DFT results

cesium tetrachloroaurate in C2/c / r²SCAN+rVV10 / Cs-projected mean phonon frequency 54 1/cm / Au-projected mean phonon frequency 115 1/cm / Cl-projected mean phonon frequency 177 1/cm
cadmium oxide in P3m1 / r²SCAN / first moment of the normalized phonon density of states 254 1/cm / Debye temperature from the mean phonon frequency 488 K / largest phonon DOS gap 140 1/cm / E_ZPE 47.3 meV/atom / constant-volume specific heat capacity at 298 K 0.331 J/(g K); vs lab value: CdO (NaCl structure, Fm-3m): Debye temperature 255 K (diffraction, neutral-atom scattering factors, X-ray Debye-Waller factors)
Mg2Ga2Te2S3 in P-3m1 / r²SCAN+rVV10 / Mg-projected mean phonon frequency 203 1/cm / Ga-projected mean phonon frequency 179 1/cm / Te-projected mean phonon frequency 115 1/cm / S-projected mean phonon frequency 222 1/cm
Na2Te in Fm-3m / r²SCAN+rVV10 / Na-projected mean phonon frequency 146 1/cm / Te-projected mean phonon frequency 79 1/cm
Ni(O2)F in C2221 / r²SCAN+U / Ni-projected mean phonon frequency 213 1/cm / O-projected mean phonon frequency 464 1/cm / F-projected mean phonon frequency 339 1/cm
Ni4B3 in C2/c / r²SCAN / Ni-projected mean phonon frequency 219 1/cm / B-projected mean phonon frequency 526 1/cm
Mg6ZnVO8 (magnesium zinc vanadium oxide) in P4/mmm / r²SCAN+U / Mg-projected mean phonon frequency 340 1/cm / Zn-projected mean phonon frequency 182 1/cm / V-projected mean phonon frequency 291 1/cm / O-projected mean phonon frequency 435 1/cm
Cs2P2S6 in Immm / r²SCAN+rVV10 / Cs-projected mean phonon frequency 59 1/cm / P-projected mean phonon frequency 400 1/cm / S-projected mean phonon frequency 231 1/cm
gillespite-type CaCrSi4O10 / r²SCAN+U / Ca-projected mean phonon frequency 203 1/cm / Cr-projected mean phonon frequency 248 1/cm / Si-projected mean phonon frequency 604 1/cm / O-projected mean phonon frequency 514 1/cm
kesterite CZTSe / r²SCAN / first moment of the normalized phonon density of states 142 1/cm / Debye temperature from the mean phonon frequency 272 K / largest phonon DOS gap 14 1/cm / E_ZPE 26.3 meV/atom / constant-volume specific heat capacity at 298 K 0.304 J/(g K)
K3GdAs2S8 in C2/c / r²SCAN+rVV10 / K-projected mean phonon frequency 100 1/cm / Gd-projected mean phonon frequency 100 1/cm / As-projected mean phonon frequency 227 1/cm / S-projected mean phonon frequency 223 1/cm
GeNb2O6 in R3m / r²SCAN / Ge-projected mean phonon frequency 151 1/cm / Nb-projected mean phonon frequency 248 1/cm / O-projected mean phonon frequency 413 1/cm
Heusler Co2MnSi in Fm-3m / r²SCAN / Co-projected mean phonon frequency 236 1/cm / Mn-projected mean phonon frequency 260 1/cm / Si-projected mean phonon frequency 313 1/cm
Sr3La(CN2)2F5 in Cm / r²SCAN / Sr-projected mean phonon frequency 139 1/cm / La-projected mean phonon frequency 138 1/cm / C-projected mean phonon frequency 855 1/cm / N-projected mean phonon frequency 538 1/cm / F-projected mean phonon frequency 261 1/cm
Ti3GaC2 MAX phase / r²SCAN / Ti-projected mean phonon frequency 298 1/cm / Ga-projected mean phonon frequency 129 1/cm / C-projected mean phonon frequency 602 1/cm
YbPdGa2 intermetallic in Cmcm / r²SCAN / Yb-projected mean phonon frequency 85 1/cm / Pd-projected mean phonon frequency 118 1/cm / Ga-projected mean phonon frequency 141 1/cm
Mn5Ge3 (manganese germanide) in P63/mcm / r²SCAN / Mn-projected mean phonon frequency 187 1/cm / Ge-projected mean phonon frequency 182 1/cm
Sr3LaRhO6 (strontium lanthanum rhodium oxide) in R-3c / r²SCAN / Sr-projected mean phonon frequency 139 1/cm / La-projected mean phonon frequency 150 1/cm / Rh-projected mean phonon frequency 239 1/cm / O-projected mean phonon frequency 363 1/cm
Rb6O2Se in P31m / r²SCAN+rVV10 / Rb-projected mean phonon frequency 81 1/cm / O-projected mean phonon frequency 230 1/cm / Se-projected mean phonon frequency 91 1/cm
D022 NbPd3 in I4/mmm / r²SCAN / Nb-projected mean phonon frequency 153 1/cm / Pd-projected mean phonon frequency 148 1/cm
Ca3PCl3 perovskite / r²SCAN+rVV10 / Ca-projected mean phonon frequency 180 1/cm / P-projected mean phonon frequency 253 1/cm / Cl-projected mean phonon frequency 141 1/cm
NbSbF10 in P-1 / r²SCAN+rVV10 / Nb-projected mean phonon frequency 259 1/cm / Sb-projected mean phonon frequency 245 1/cm / F-projected mean phonon frequency 325 1/cm
KNiP3O9 in R3 / r²SCAN+U / K-projected mean phonon frequency 118 1/cm / Ni-projected mean phonon frequency 222 1/cm / P-projected mean phonon frequency 639 1/cm / O-projected mean phonon frequency 534 1/cm
CuAu-ordered InGaSb2 in P-4m2 / r²SCAN+rVV10 / first moment of the normalized phonon density of states 131 1/cm / Debye temperature from the mean phonon frequency 251 K / largest phonon DOS gap 0 1/cm / E_ZPE 24.4 meV/atom / constant-volume specific heat capacity at 298 K 0.224 J/(g K)